compound; symmetry; functional; result
CaMnIn4S8; R3m; r2SCAN; "mean Bader charge (Ca) 1.51 e; mean Bader charge (Mn) 1.31 e; mean Bader charge (In) 1.44 e; mean Bader charge (S) -1.07 e"
triclinic NaV3O6; P-1, #2; r²SCAN+U; "electron mass (at 11° from a) 9.3 m_e; electron mass (at 12° from c) 16 m_e; electron mass (at 4° from the normal to the ac plane) 43 m_e"